As measured, Ga0.75Al0.25As (alloy, F-43m) has a band gap of 1.81 eV (film, 300 K, direct, reflectivity).
Task: estimate the AM05 result for Ga3AlAs4 (Pm).
Answer: theoretical E_gap 0.60 eV

Q: What does SCAN give for CaSrCs₅P₃ (I4̄m2)?
A: The theoretical E_gap is 0.45 eV.